Calculated properties

According to r2SCAN, an As dangling bond (backed by two Ga and one In) with Se in place of the As near the interface of Al2O3 on In0.5Ga0.5As(110) (0.6 Å into the In0.5Ga0.5As from interface 1, the upper (110) face of In0.5Ga0.5As against Al2O3) (remark: one site in one model; shallow levels aren't counted) has an equilibrium defect charge state across the full band gap of In₀.₅Ga₀.₅As of 0.00 e.